BLYP predicts that FeNi₂Te₄ (iron nickel telluride) in C2/m (+2% isotropic strain within the (001) plane) has a density of states within about 0.2 eV of the Fermi level of 0.867 states/eV per atom.
DFT (LDA) predicts that Ni₂In₂Sb (nickel indium antimonide) in P-3m1 has a density of states within about 0.2 eV of the Fermi level of 0.560 states/eV per atom.